## amorphous La59Al31Hf10 oxide
DFT-r2SCAN results
remark: a learned potential made the glass
static dielectric constant: 18.935

## amorphous Si78P22 oxide
DFT-r2SCAN results
remark: a learned potential made the glass
static dielectric constant: 4.024

## a-Sn₀.₆₈Al₀.₁₈In₀.₁₄O₁.₈₄
DFT-r2SCAN results
remark: a learned potential made the glass
static dielectric constant: 13.703

## a-Si₀.₇₆B₀.₂₄O₁.₈₈
DFT-r2SCAN results
remark: a learned potential made the glass
static dielectric constant: 3.742

## a-Te₀.₄₇Ge₀.₃₈Sb₀.₁₅
DFT-r2SCAN results
remark: a learned potential made the glass
static dielectric constant: 35.397

## a-Ti₀.₆Al₀.₁₆Te₀.₂₄O₁.₉₂
DFT-r2SCAN results
remark: a learned potential made the glass
static dielectric constant: 24.374

## a-Zr₀.₆₇Si₀.₃₃Ox
DFT-r2SCAN results
remark: a learned potential made the glass
static dielectric constant: 14.827

## amorphous Si66La34 oxide
DFT-r2SCAN results
remark: a learned potential made the glass
static dielectric constant: 9.753

## a-Nb₀.₅₉Ti₀.₁₈Ba₀.₁₃Si₀.₁O₂.₁₇
DFT-r2SCAN results
remark: a learned potential made the glass
static dielectric constant: 23.231

## a-Si₀.₅₃Ge₀.₃Al₀.₁₇O₁.₉₂
DFT-r2SCAN results
remark: a learned potential made the glass
static dielectric constant: 4.883

## a-Se₀.₅₉As₀.₃₁Ge₀.₁
DFT-r2SCAN results
remark: a learned potential made the glass
static dielectric constant: 11.222

## a-Se₀.₈Si₀.₁₅Ge₀.₀₅
DFT-r2SCAN results
remark: a learned potential made the glass
static dielectric constant: 6.480

## a-Al₀.₉₅Ta₀.₀₅O₁.₅₅
DFT-r2SCAN results
remark: a learned potential made the glass
static dielectric constant: 8.652

## a-Si₀.₇₇P₀.₂₃O₂.₁₂
DFT-r2SCAN results
remark: a learned potential made the glass
static dielectric constant: 4.090

## a-Sb₀.₄Se₀.₃₁Te₀.₂₉
DFT-r2SCAN results
remark: a learned potential made the glass
static dielectric constant: 36.780

## a-HfTiOx (Hf:Ti = 90:10)
DFT-r2SCAN results
remark: a learned potential made the glass
static dielectric constant: 20.447

## amorphous boron zirconium aluminum silicon oxynitride (B₀.₆₆Zr₀.₁₆Al₀.₁₃Si₀.₀₅O₀.₈₃₆N₀.₅₁₃)
DFT-r2SCAN results
remark: a learned potential made the glass
static dielectric constant: 7.645

## amorphous Sb46Te39Se15
DFT-r2SCAN results
remark: a learned potential made the glass
static dielectric constant: 39.259

## a-B₀.₃₉Al₀.₃₄Si₀.₂₇O₁.₆₄
DFT-r2SCAN results
remark: a learned potential made the glass
static dielectric constant: 4.514

## amorphous B47Si31Ge22 oxide
DFT-r2SCAN results
remark: a learned potential made the glass
static dielectric constant: 3.871

## amorphous Hf30Zr25Ti23Al22 oxide
DFT-r2SCAN results
remark: a learned potential made the glass
static dielectric constant: 18.893

## amorphous Al76Si16Y8 oxide
DFT-r2SCAN results
remark: a learned potential made the glass
static dielectric constant: 8.644

## amorphous Zn74Sn19Ga7 oxide
DFT-r2SCAN results
remark: a learned potential made the glass
static dielectric constant: 13.272

## a-Si₀.₅₇Ge₀.₂Y₀.₁₃B₀.₁O₁.₈₉
DFT-r2SCAN results
remark: a learned potential made the glass
static dielectric constant: 5.571